DFT results

## indium gallium oxide (amorphous, 1 In per 2 Ga), O atom (of a hydroxyl; neighbours Ga at 2.02 Å (which has 6 O), In at 2.26 Å (5 O), In at 2.35 Å (7 O); H at 0.994 Å; 0.99 Å from the defect) at interstitial H (charge -1; as a hydroxyl; nearest metals Ga at 2.3 Å, Ga at 2.5 Å, In at 2.5 Å, Ga at 2.9 Å and In at 3.0 Å)
r2SCAN meta-GGA results
remark: not checked against measurements; a learned potential made the glass; metals trap two of the electrons, and in HSE06 such forms are almost never as stable as charge +1; includes a lasting rearrangement of the glass; without the cell's charged background, about 0.2 eV higher per unit of positive charge; with the core hole its sign may differ
initial-state O 1s core-level shift (CLS) from the mean O binding energy in the defect-free film: 0.55 eV
O 1s binding energy shift in the initial-state approximation, relative to the same atom without the defect: 1.35 eV

## amorphous Ga2O3, O atom (bonded to 3 Ga; 2.80 Å from the defect) at an O vacancy (charge +2; the missing O was bonded to 3 Ga; nearest metals Ga at 2.1 Å, Ga at 2.2 Å, Ga at 3.0 Å, Ga at 3.1 Å and Ga at 3.3 Å)
r2SCAN meta-GGA results
remark: not checked against measurements; a learned potential made the glass; without the cell's charged background, about 0.2 eV higher per unit of positive charge; with the core hole its sign may differ
initial-state O 1s core-level shift (CLS) from the mean O binding energy in the defect-free film: 0.18 eV
O 1s binding energy shift in the initial-state approximation, relative to the same atom without the defect: 0.42 eV

## gallium zinc oxide (amorphous, 1 Ga per 1 Zn), O atom (bonded to 2 Ga and 1 Zn; 3.59 Å from the defect) at an O vacancy holding one H (charge +1; as H on metal; the missing O was bonded to 1 Ga and 2 Zn; nearest metals Zn at 1.6 Å, Zn at 1.9 Å, Ga at 2.8 Å, Ga at 3.2 Å and Ga at 3.4 Å)
r2SCAN meta-GGA results
remark: not checked against measurements; a learned potential made the glass; includes a lasting rearrangement of the glass; without the cell's charged background, about 0.2 eV higher per unit of positive charge; with the core hole its sign may differ
initial-state O 1s core-level shift (CLS) from the mean O binding energy in the defect-free film: 0.22 eV
O 1s binding energy shift in the initial-state approximation, relative to the same atom without the defect: 0.14 eV

## amorphous oxide with a metal composition of In:Ga:Zn = 1:3:2, O atom (bonded to 2 Ga and 1 Zn; 3.56 Å from the defect) at interstitial H (charge +1; as a hydroxyl; nearest metals Ga at 2.4 Å, Zn at 2.6 Å, In at 3.0 Å, Ga at 3.1 Å and Zn at 3.3 Å)
r2SCAN meta-GGA results
remark: not checked against measurements; a learned potential made the glass; without the cell's charged background, about 0.2 eV higher per unit of positive charge; with the core hole its sign may differ
initial-state O 1s core-level shift (CLS) from the mean O binding energy in the defect-free film: 0.41 eV
O 1s binding energy shift in the initial-state approximation, relative to the same atom without the defect: 0.04 eV

## non-crystalline InGaZnO4 formed by cooling at 3 kelvin per picosecond, O atom (bonded to 2 Ga and 1 Zn; 2.28 Å from the defect) at an O vacancy with one H 2.4 Å away (charge -1; as H on metal; the missing O was bonded to 2 Ga and 1 Zn; the metals nearest to the vacant site are Zn at 1.4 Å, Ga at 1.4 Å, Ga at 2.0 Å, Zn at 3.4 Å and Zn at 3.7 Å)
r2SCAN meta-GGA results
remark: not checked against measurements; a learned potential made the glass; it may ionize in a larger cell; metals trap two of the electrons, and in HSE06 such forms are almost never as stable as charge +1; without the cell's charged background, about 0.2 eV higher per unit of positive charge; with the core hole its sign may differ
initial-state O 1s core-level shift (CLS) from the mean O binding energy in the defect-free film: -0.10 eV
O 1s binding energy shift in the initial-state approximation, relative to the same atom without the defect: 0.48 eV

## indium gallium oxide (amorphous, 1 In per 5 Ga), O atom (bonded to 1 In and 2 Ga; 2.29 Å from the defect) at interstitial H (charge -1; as a hydroxyl; nearest metals Ga at 2.4 Å, Ga at 2.7 Å, In at 2.7 Å, Ga at 2.8 Å and In at 3.2 Å)
r2SCAN meta-GGA results
remark: not checked against measurements; a learned potential made the glass; it may ionize in a larger cell; metals trap two of the electrons, and in HSE06 such forms are almost never as stable as charge +1; without the cell's charged background, about 0.2 eV higher per unit of positive charge; with the core hole its sign may differ
initial-state O 1s core-level shift (CLS) from the mean O binding energy in the defect-free film: -0.07 eV
O 1s binding energy shift in the initial-state approximation, relative to the same atom without the defect: 0.01 eV

## gallium zinc oxide (amorphous, 1 Ga per 2 Zn), O atom (bonded to 1 Ga and 3 Zn; 3.27 Å from the defect) at interstitial H (charge -1; as a hydroxyl; nearest metals Zn at 2.2 Å, Zn at 2.4 Å, Zn at 2.5 Å, Zn at 2.6 Å and Zn at 2.7 Å)
r2SCAN meta-GGA results
remark: not checked against measurements; a learned potential made the glass; metals trap two of the electrons, and in HSE06 such forms are almost never as stable as charge +1; includes a lasting rearrangement of the glass; without the cell's charged background, about 0.2 eV higher per unit of positive charge; with the core hole its sign may differ
initial-state O 1s core-level shift (CLS) from the mean O binding energy in the defect-free film: 0.15 eV
O 1s binding energy shift in the initial-state approximation, relative to the same atom without the defect: -0.29 eV

## indium zinc oxide (amorphous, 2 In per 1 Zn), O atom (neighbours In at 2.08 Å (which has 5 O), In at 2.09 Å (5 O), In at 2.13 Å (5 O); 2.63 Å from the defect) at an O vacancy holding one H (charge +1; as H on metal; the missing O was bonded to 3 In and 1 Zn; nearest metals In at 2.1 Å, In at 2.2 Å, In at 2.5 Å, Zn at 2.7 Å and In at 3.6 Å)
r2SCAN meta-GGA results
remark: not checked against measurements; a learned potential made the glass; includes a lasting rearrangement of the glass; without the cell's charged background, about 0.2 eV higher per unit of positive charge; with the core hole its sign may differ
initial-state O 1s core-level shift (CLS) from the mean O binding energy in the defect-free film: 0.01 eV
O 1s binding energy shift in the initial-state approximation, relative to the same atom without the defect: 0.31 eV